{"compound": "Ti2ZnAl3", "space_group": "No. 65", "method": "DFT-r2SCAN", "reflectance at 450 nm [%]": 47, "reflectance at 550 nm [%]": 55, "reflectance at 633 nm [%]": 56, "reflectance at 650 nm [%]": 56}
{"compound": "Ta4Ge2C", "space_group": "Pbam", "method": "DFT-r2SCAN", "reflectance at 450 nm [%]": 47, "reflectance at 550 nm [%]": 49, "reflectance at 633 nm [%]": 51, "reflectance at 650 nm [%]": 51}
{"compound": "LaV2Ge2", "space_group": "No. 139", "method": "DFT-r2SCAN", "reflectance at 450 nm [%]": 44, "reflectance at 550 nm [%]": 50, "reflectance at 633 nm [%]": 49, "reflectance at 650 nm [%]": 49}
{"compound": "Sc3MgIr2", "space_group": "No. 123", "method": "DFT-r2SCAN", "reflectance at 450 nm [%]": 42, "reflectance at 550 nm [%]": 47, "reflectance at 633 nm [%]": 53, "reflectance at 650 nm [%]": 54}